{"compound": "diffusion of the Si vacancy along the (112)[1-10] symmetric tilt grain boundary in C11b MoSi2", "method": "r²SCAN", "remark": "not checked against measurements", "ΔE_seg (reference: same defect in bulk MoSi2, negative = segregation favored) [eV]": -1.46}